DFT results

r²SCAN run on WN (space group Pm-3m), Sb migration by the interstitial mechanism finished: Bader charge on Sb at the saddle point = -0.09 e, transition-state antimony magnetic moment = 0 μB, relaxation volume at the saddle point = 25.1 Å^3, minimum Sb-W distance at the transition state = 2.42 Å, minimum Sb-N distance at the transition state = 2.89 Å
r²SCAN run on Nb2N (space group P-31m), Sb hopping between interstitial positions finished: Bader charge on Sb at the saddle point = -0.67 e, transition-state antimony magnetic moment = 0 μB, relaxation volume at the saddle point = 23.3 Å^3, minimum Sb-Nb distance at the transition state = 2.42 Å, minimum Sb-N distance at the transition state = 2.82 Å